Simulation summary

We ran hybrid DFT (HSE06) on Rb2HfCl6 [P-3m1] and found that its calculated energy gap is 5.43 eV.
When cubic CsKGeCl6 [F-43m] is calculated with DFT (r2SCAN), the calculated energy gap is 2.52 eV.
We ran hybrid DFT (HSE06) on trigonal LiTl2GaF6 [P-3m1] and found that its calculated energy gap is 6.06 eV.
When HfSeH2 [R3m] is calculated with vdW-DF3-opt1, the calculated energy gap is 0.59 eV.
When orthorhombic Cu2SnTe3 [Imm2] ((010)-plane biaxial strain: +2%) is calculated with r2SCAN+SOC, the calculated energy gap is 0.00 eV.
We ran HISS on trigonal RaPbTeO6 [P312] and found that its calculated energy gap is 3.95 eV.
When Sr5Se4Te [Immm] (+1.2% uniaxial strain along [001]) is calculated with r2SCAN0, the calculated energy gap is 3.68 eV.
We ran DFT (r2SCAN) on monoclinic NiPtPd8Bi2 [C2/m] (at 6 gigapascals) and found that its calculated energy gap is 0.00 eV.
We ran TPSS on trigonal Cu2TiP2 [P-3m1] and found that its calculated energy gap is 0.00 eV.
When Rb2SeCl4IBr [I4mm] (-1.2% biaxial strain in the (110) plane) is calculated with r2SCANh, the calculated energy gap is 2.38 eV.
We ran hybrid DFT (HSE06) on rhombohedral In2Ga3Al2P7 [R3m] and found that its calculated energy gap is 1.82 eV.
We ran PBE0 on orthorhombic HfSnS2Se2 [Imm2] and found that its calculated energy gap is 1.31 eV.
We ran DFT (LDA) on monoclinic SrCaTi2F10 [C2] and found that its calculated energy gap is 0.00 eV.
We ran RS-DDH on RbAgCl2 [P4/nmm] and found that its calculated energy gap is 4.91 eV.
When tetragonal YPd5Ga [P4/mmm] is calculated with DFT (PBEsol), the calculated energy gap is 0.00 eV.
When monoclinic TlHfS2Cl [P2_1/m] (+3% strain applied along the [010] axis) is calculated with hybrid DFT (HSE06), the calculated energy gap is 2.22 eV.